Simulation summary

charge-compensated wurtzite GaN with 4.17% of the cation sites and 4.17% of the N sites vacant, stress-free, Ga46N46 cell by r2SCAN+rVV10 → κ<sub>⊥</sub> (static, perpendicular to c, fixed strain) 9.71, static dielectric constant along c at fixed strain 11.65
gaseous tris(dimethylamido)antimony (Sb(NMe2)3), N atom (bonded to 2 C and Sb; one of 3 alike), isolated molecule by r2SCAN on r2SCAN+rVV10 geometries → Bader effective charge of nitrogen in the ground state -1.30 e, net Bader charge of the core-ionized nitrogen atom, core-hole charge included -1.20 e
the gas-phase dissociative ionization e⁻ + c-C5H10 → C5H9 (SMILES [CH]1CCCC1) + H⁺ + 2 e⁻, parent molecule: cyclopentane by PBE0-D3(BJ)//ωB97X-D3(BJ) → thermochemical reaction threshold ΔE(0 K) 17.52 eV
amorphous In-Ga-Zn oxide (In:Ga:Zn = 1:3:6), Zn atom (bonded to 4 O at 1.91 to 2.13 Å), defect-free, quenched sample 1 by DFT-r2SCAN (remark: such values missed their lab check; a learned potential made the glass) → ⁶⁷Zn quadrupole coupling C_Q (eQV_zz/h) 29.6 MHz, EFG tensor asymmetry 0.20